{"formula": "hydroxylated monoclinic ZrO₂ (-111) facet with 4.5 μ-OH groups per nm²", "case": "surface Zr atom (bonded to 6 O, and to O of the adsorbate; 1.6 Å below the adsorbate-free surface's top heavy atom) beside reacted BuPO3H2 (split into C4H10O3P (on Zr) and H (on O)), coverage 0.75 per nm²", "xc": "HSE06 ΔSCF on r2SCAN+rVV10 geometries", "remark": "its lab check passed, but had no case like this; its calibration, in a metal, may not carry over; other products may be lower; less sure for a transition metal in a compound", "Zr 3d5/2 core-electron binding energy (CEBE) from the adsorbate-free substrate's vacuum level on a scale anchored to one measured line [eV]": 185.89}